DFT (r2SCAN) predicts that Nb4GaC2P (P-6m2) has a length of lattice vector a of 3.239 Å, a cell parameter along the c axis of 12.41 Å, a volumetric mass density of 7.311 g/cc, a mean distance to the closest neighbouring atom of 2.323 Å and a shortest interatomic distance d_min of 2.183 Å.